Calculated properties

compound & case & theory & remark & result \\
\hline
glassy InGaZnO4 & O atom (bonded to 1 In, 2 Ga and 1 Zn; 3.98 Å from the defect) at interstitial H (charge -1; as a hydroxyl; nearest metals Ga at 2.4 Å, In at 2.6 Å, Ga at 2.7 Å, Zn at 2.8 Å and In at 3.3 Å) & HSE06 on r2SCAN geometries & such values missed their lab check; a learned potential made the glass; it may ionize in a larger cell; metals trap two of the electrons, and in HSE06 such forms are almost never as stable as charge +1 & electric quadrupole coupling constant C_Q of the O-17 nucleus -4.53 MHz \\
amorphous indium gallium zinc oxide with an atomic ratio of In:Ga:Zn = 3:2:1 & O atom (bonded to 1 In, 2 Ga and 1 Zn; 3.13 Å from the defect) at an O vacancy (charge +2; the missing O was bonded to 2 In and 2 Ga; nearest metals In at 2.2 Å, Ga at 2.2 Å, Ga at 2.3 Å, In at 2.4 Å and In at 3.0 Å) & LAK on r2SCAN geometries & such values missed their lab check; a learned potential made the glass; includes a lasting rearrangement of the glass & electric quadrupole coupling constant C_Q of the O-17 nucleus 3.01 MHz \\
amorphous In-Ga mixed oxide with a molar In-to-Ga ratio of 3:1 & O atom (bonded to 2 In and 1 Ga; 3.48 Å from the defect) at an O vacancy (charge +2; the missing O was bonded to 2 In and 1 Ga; nearest metals In at 2.4 Å, In at 2.5 Å, Ga at 3.0 Å, In at 3.2 Å and Ga at 3.4 Å) & r²SCAN & such values missed their lab check; a learned potential made the glass & electric quadrupole coupling constant C_Q of the O-17 nucleus 5.79 MHz; quadrupolar asymmetry parameter η_Q 0.23 \\
amorphous indium gallium zinc oxide with an atomic ratio of In:Ga:Zn = 1:1:4 & O atom (bonded to 2 Ga and 1 Zn; 2.77 Å from the defect) at an O vacancy (charge +2; the missing O was bonded to 1 Ga and 3 Zn; nearest metals Zn at 2.2 Å, Zn at 2.4 Å, Ga at 2.4 Å, Zn at 2.6 Å and Ga at 3.1 Å) & LAK on r2SCAN geometries & such values missed their lab check; a learned potential made the glass & electric quadrupole coupling constant C_Q of the O-17 nucleus 4.66 MHz \\